Calculated properties

Calculations on CuB3SeS3 in C2/m with DFT-r2SCAN yield a static dielectric constant of 7.6. With DFT-r2SCAN, we obtain for GeSi₂O₆ in P4₃2₁2 a static dielectric constant of 4.4.